Compound; Space group; System; Theory; Result
Ag3FeF7; Cmmm; shear strain of +5.4% between the [100] and [001] directions; SevenNet-0 (machine-learned potential); "E_strained − E_unstrained 1.426 meV/atom; shear stress component 0.556 GPa"
AlTi7N2; Fm-3m; -; rMS-RPBEl; theoretical bandgap energy 0.00 eV
MoYN3; Ama2; -; evGW0@r²SCAN; "theoretical min. direct gap 2.466 eV; median of the optical transition energies 6.280 eV"
B2 LaMg; Pm-3m; -; LDA; B0 40 GPa
Pd6TiZr2Hf3; Cmm2; -; PET-MAD-S 1.6 (machine-learned potential); formation energy from the elements -0.59 eV per atom
Pb4Cu4TeSSe4; P-1; +2.4% biaxial strain in the (100) plane; MACE-MPA-0 (machine-learned potential); "E_strained − E_unstrained 2.862 meV/atom; half-trace of the in-plane stress tensor (compression negative) 0.738 GPa"
VCoGe2; P4/nmm; +1% biaxial strain in the (001) plane; SevenNet-l3i5 (machine-learned potential); mean atomic volume 14.3 Å³ per atom
Cr3Se4; R-3; -; r²SCAN; formation energy from the elements -0.39 eV per atom
CaSrTe4; P4/nbm; -; PET-OMat-S (machine-learned potential); mean atomic volume 33.6 Å³ per atom
InAgSeTe; R3m; (0001) plane strained biaxially by +2.4%, remaining dimensions unchanged; HSE06; density of states N(E) averaged over approximately EF ± 0.2 eV 0.177 states/eV per atom
Fe3CoNi8; C2/m; -; PBEsol; mean atomic volume 10.6 Å³ per atom
AlTi4SiC2; P-6m2; -; PBEsol; formation energy from the elements -0.83 eV per atom